DFT results

| Crystal | Symmetry | System | Method | Remark | Result |
|---|---|---|---|---|---|
| α-Si3N4 | P31c | -1% uniaxial strain along [1-100] | SevenNet-0 (machine-learned potential) | - | strain energy 1.079 meV/atom; σ_uniaxial (tensile > 0) -3.217 GPa |
| Hg2SO4 | P2/c | -1% (001) biaxial strain | PET-OMat-S+D3(BJ) (machine-learned potential) | - | strain energy 0.540 meV/atom; average in-plane stress (σ_xx + σ_yy)/2 (tensile > 0) -0.493 GPa |
| Li6CdIn5 | P3m1 | -1.6% (0001) biaxial strain | PBEsol | - | strain energy 4.192 meV/atom; average in-plane stress (σ_xx + σ_yy)/2 (tensile > 0) -1.984 GPa |
| W4S3Se5 | P3m1 | (0001) plane strained biaxially by +3%, remaining dimensions unchanged | GFN1-xTB (tight binding) | - | strain energy 20.97 meV/atom; average in-plane stress (σ_xx + σ_yy)/2 (tensile > 0) 5.858 GPa |
| NiCu3 | Pmmm | (001) plane strained biaxially by -3.6%, remaining dimensions unchanged | PBE | doubtful | strain energy 37.99 meV/atom |
| TaMoCuAl5 | P4/mmm | -1% biaxial strain in the (001) plane | SevenNet-0 (machine-learned potential) | - | strain energy 1.918 meV/atom; average in-plane stress (σ_xx + σ_yy)/2 (tensile > 0) -2.060 GPa |
| Ag2ZnSnTe4 | I-42m | ε_[001] = -4.5%, uniaxial | MACE-MPA-0 (machine-learned potential) | - | strain energy 3.964 meV/atom; σ_uniaxial (tensile > 0) -0.794 GPa |
| LaYGa2O6 | R32 | ε_[0001] = +1%, uniaxial | PBEsol | - | strain energy 0.784 meV/atom; σ_uniaxial (tensile > 0) 2.433 GPa |
| A-La2O3 | - | -1% (0001) biaxial strain | PBEsol | - | strain energy 2.529 meV/atom; average in-plane stress (σ_xx + σ_yy)/2 (tensile > 0) -2.458 GPa |
| Cd5ZnO6 | P-3m1 | (0001) plane strained biaxially by +4.5%, remaining dimensions unchanged | PBEsol+D3 | - | strain energy 45.86 meV/atom; average in-plane stress (σ_xx + σ_yy)/2 (tensile > 0) 12.30 GPa |
| BaSrF4 | Pmn21 | under +2.4% shear between [010] and [100] | PBE | - | strain energy 0.791 meV/atom; shearing stress (τ) 0.615 GPa |
| FeGe2 | Fmmm | under +3% shear between [100] and [001] | SevenNet-0 (machine-learned potential) | - | strain energy -0.052 meV/atom; shearing stress (τ) -0.042 GPa |
| CdHgAsI | R3m | -3% (0001) biaxial strain | PBE | - | strain energy 17.77 meV/atom; average in-plane stress (σ_xx + σ_yy)/2 (tensile > 0) -2.711 GPa |
| Ga3AlO6 | Cm | ε_[100] = +1.2%, uniaxial | GFN1-xTB (tight binding) | - | strain energy 0.552 meV/atom; σ_uniaxial (tensile > 0) 1.319 GPa |
| GeSe | - | nanosheet, biaxial strain ε_∥ = +1% | PBE | - | strain energy 1.151 meV/atom; mean in-plane 2D stress (positive = tensile) 0.486 N/m |
| LiGaGe | P63mc | -1% biaxial strain in the (0001) plane | AM05 | - | strain energy 1.655 meV/atom; average in-plane stress (σ_xx + σ_yy)/2 (tensile > 0) -1.665 GPa |
| wurtzite CdSe | P63mc | +1.6% biaxial strain in the (11-20) plane, other dimensions held | bond-order (force field) | - | strain energy 5.267 meV/atom; average in-plane stress (σ_xx + σ_yy)/2 (tensile > 0) 1.841 GPa |
| CoNiAu2Sn4 | P2/m | +1% biaxial strain in the (100) plane | PET-OMat-S (machine-learned potential) | - | strain energy 1.865 meV/atom; average in-plane stress (σ_xx + σ_yy)/2 (tensile > 0) 1.465 GPa |
| Y5Ni2Bi | I4/mcm | (001) plane strained biaxially by +2.4%, remaining dimensions unchanged | PBEsol | - | strain energy 11.89 meV/atom; average in-plane stress (σ_xx + σ_yy)/2 (tensile > 0) 3.117 GPa |
| SrNi2As2 | I4/mmm | +3% (001) biaxial strain | PET-MAD-S 1.6 (machine-learned potential) | - | strain energy 11.62 meV/atom; average in-plane stress (σ_xx + σ_yy)/2 (tensile > 0) 3.289 GPa |
| SnGeSe2 | R-3m | -0.5% (0001) biaxial strain | r2SCAN | - | strain energy 0.362 meV/atom; average in-plane stress (σ_xx + σ_yy)/2 (tensile > 0) -0.473 GPa |
| BaSrTi2O6 | P4/mmm | -1% (110) biaxial strain | rigid-ion Morse (force field) | - | strain energy 2.784 meV/atom; average in-plane stress (σ_xx + σ_yy)/2 (tensile > 0) -3.633 GPa |
| ε-AuSn2 | - | -1.5% (001) biaxial strain | PET-MAD-S 1.6 (machine-learned potential) | - | strain energy 1.276 meV/atom; average in-plane stress (σ_xx + σ_yy)/2 (tensile > 0) -0.400 GPa |
| Fe2Ni3 | R-3m | +0.75% (0001) biaxial strain | EAM (force field) | - | strain energy 1.234 meV/atom; average in-plane stress (σ_xx + σ_yy)/2 (tensile > 0) 2.340 GPa |
| β-Mn2V2O7 | C2/m | +1.5% uniaxial strain along [100] | SevenNet-0 (machine-learned potential) | - | strain energy 0.320 meV/atom; σ_uniaxial (tensile > 0) 0.526 GPa |
| CsTlAs2F12 | P-1 | -1.2% (001) biaxial strain | PET-MAD-S 1.6 (machine-learned potential) | - | strain energy 0.411 meV/atom; average in-plane stress (σ_xx + σ_yy)/2 (tensile > 0) -0.343 GPa |
| BaNi2GeAs | C2/m | ε_[010] = -1%, uniaxial | SevenNet-0 (machine-learned potential) | - | strain energy 0.414 meV/atom; σ_uniaxial (tensile > 0) -0.631 GPa |
| Pd5AlI2 | - | sheet, -1.5% uniaxial strain in its plane, at right angles to a shortest lattice vector | MACE-MPA-0 (machine-learned potential) | - | strain energy 1.023 meV/atom; in-plane uniaxial stress (+ tensile, − compressive) -1.023 N/m |
| Mg2Cd2Se3Te | P3m1 | +3.6% biaxial strain in the (0001) plane | r2SCAN | - | strain energy 17.46 meV/atom; average in-plane stress (σ_xx + σ_yy)/2 (tensile > 0) 2.551 GPa |
| InGa7Se7S | P3m1 | under +2.25% shear between [1-100] and [0001] | PET-OMAD-S+D3(BJ) (machine-learned potential) | - | strain energy 0.433 meV/atom; shearing stress (τ) 0.267 GPa |
| pyrite-type PdSe2 | - | -3% axial strain along [111] at fixed cross-section | PET-MAD-S 1.6 (machine-learned potential) | - | strain energy 6.356 meV/atom; σ_uniaxial (tensile > 0) -3.373 GPa |
| In3Ga4As3Sb4 | R3m | ε_[0001] = +1.5%, uniaxial | PBE | - | strain energy 1.716 meV/atom; σ_uniaxial (tensile > 0) 1.229 GPa |